DFT results

a Si₂Ge≡Ge• centre near the SiO2/relaxed Si0.75Ge0.25(001) interface (0.9 Å into the Si0.75Ge0.25 from interface 1, total charge 0, reaction: Ge• + H2 → Ge-H + H) was studied in RPBE (remark: one path at one site in one model; an end point may not be fully relaxed; the same calculation in HSE06 missed its lab check), where its asymptotic reaction energy (separated reactants to separated products) equals 1.51 eV.
Si dangling bond with two Si and one O back bonds near the Si(001)/HfSiO4 interface (0.6 Å into the Si from interface 2, the lower (001) face of Si against HfSiO4, total charge 0, reaction: Si• + HF → Si-F + H) was studied in DFT (r2SCAN) (remark: one path at one site in one model; not checked against measurements), where its asymptotic reaction energy (separated reactants to separated products) equals -0.09 eV.